Formula; Space group; Case; Functional; Remark; Result; lab value
NbLiO2 (11-20); R3m; 8.7 Å film; HISS+SOC; -; calculated band gap 1.2 eV; -
L12 TiAl3; Pm-3m; Cr substituting for Ti, 1 in 8; HSE; -; "density of states within about 0.4 eV of the Fermi level 0.388 states/eV per atom; spin polarisation near the Fermi level -0.46 %; net spin moment of the cell 4.395 μB; largest spin moment on one atom 3.660 μB"; -
Rb2PdSSe; Imm2; (100) surface, 3.7 Å film; mBEEF; -; electron affinity 3.0 eV; -
SnCa2O4; Pbam; Zr_Sn, 1 in 4; GGA-PBEsol; -; substitution energy -4.8 eV; -
AlRhFeHf (110); F-43m; 10.8 Å film; HSE; -; calculated band gap 0.0 eV; -
Ni8YLa3; Cm; neutral Vac_Ni (site 1 of 4), 36-atom cell; HSE; -; density of states within about 0.4 eV of the Fermi level 0.443 states/eV per atom; -
Sn3Ge5Se3Te5; Pm; -; HSE; -; "calculated widest gap near the Fermi level 0.330 eV; calculated gap between filled and empty levels 0.330 eV"; -
Pt2WGe3; Pmc21; neutral Pt_Ge (next to 2 Pt and 4 W), 24-atom cell; GGA-PBEsol; -; density of states within about 0.4 eV of the Fermi level 0.378 states/eV per atom; -
AgPdZr; P63/mmc; -; HSE; doubtful: it includes the strain energy of another functional's geometry; formation energy -0.5 eV per atom; -
MoO3-II; P21/m; Gd_Mo, 1 in 8; DD-r2SCANH; doubtful; calculated widest gap near the Fermi level 3.074 eV; undoped MoO3 (α, orthorhombic): band gap 3.0 eV (bulk, approximate value)
C54 TiGe2; Fddd; -; HSE12; -; calculated band gap 0.0 eV; band gap 0 eV (metallic, no gap)
CdKSbCl6 (11-20); P312; 13.7 Å film; N12; doubtful: it includes the strain energy of another functional's geometry; surface energy 0.1 J/m²; -
La4Sb3O4; C2; neutral Vac_La (site 2 of 3), 33-atom cell; GGA-PBEsol; -; "mean outward shift of the defect site's first shell of neighbours 0.321 Å; largest shift of a host atom 0.753 Å"; -
MoMgO4; Cmcm; N_O (3-fold site), 1 in 24; r²SCAN; -; "net spin moment of the cell 1 μB; largest spin moment on one atom 0.644 μB"; -
Al2Ga6NP7; R3m; S_P (site 3 of 7), 1 in 21; HSE; doubtful: the k-mesh, or the interpolation on it, may be too coarse; calculated widest gap near the Fermi level 0.656 eV; -
Ta3NbW8; P3m1; -; SCAN; -; density of states within about 0.4 eV of the Fermi level 0.473 states/eV per atom; -
Co8Fe (100); I4/mmm; 14.8 Å film; GGA-PBEsol; -; surface energy 3.0 J/m²; -
Hf4Sb2AsP (11-20); P-3m1; 7.6 Å film; HISS; -; calculated band gap 0.0 eV; -
Pb4MgS4Se; C2/m; -; r²SCAN; -; calculated smallest direct gap 1.343 eV; -
Co3Fe5B8; Cm; Zn_Co (site 1 of 2), 1 in 6; SevenNet-0 (machine-learned potential); -; substitution energy 1.5 eV; -
Nb3Si2; P4/mbm; Zr_Nb (6-fold site), 1 in 18; MVS; -; density of states within about 0.4 eV of the Fermi level 0.521 states/eV per atom; -
Al3CuFe2 (110); P4/mmm; 6.1 Å film; HSE; -; "density of states within about 0.2 eV of the Fermi level 0.211 states/eV per atom; spin polarisation near the Fermi level 4.92 %; largest spin moment on one atom 2.804 μB"; -
HfTe2; C2/m; -; rev-vdW-DF2; -; density of states within about 0.4 eV of the Fermi level 0.277 states/eV per atom; -
Ba4GeP; Fddd; Si_Ge, 1 in 4; mBEEF; -; density of states within about 0.4 eV of the Fermi level 0.503 states/eV per atom; -
Sn2Co; -; film with its surfaces parallel to the (100) planes, about 13 Å thick; GGA-PBEsol; -; density of states within about 0.2 eV of the Fermi level 0.695 states/eV per atom; -
Co2CaB2N (100); I4/mmm; 6.9 Å film; HSE; doubtful; work function 3.8 eV; -
Ga2In4P3Sb3; P1; neutral Vac_In (site 1 of 4), 36-atom cell; HSE; -; density of states within about 0.4 eV of the Fermi level 0.186 states/eV per atom; -
TiIr2RhAl4; R-3m; (11-20) surface, 4.3 Å film; HISS; not the ground state; calculated band gap 0.0 eV; -
BiPtCuS3 (001); P212121; 6.2 Å film; vdW-DF2; -; calculated band gap 0.8 eV; -
cubic CaSiO3 perovskite; Pm-3m; Ti_Ca, 1 in 8; mBEEF; -; "net spin moment of the cell 2 μB; largest spin moment on one atom 1.724 μB"; -
NiAs-type TiSe; -; Ni_Ti, 1 in 18; AM05; -; density of states within about 0.4 eV of the Fermi level 0.777 states/eV per atom; -
Pd2Au2Bi; P4/mbm; (100) surface, 7.2 Å film; r2SCAN+SOC; doubtful: it includes the strain energy of another functional's geometry; surface energy 0.8 J/m²; -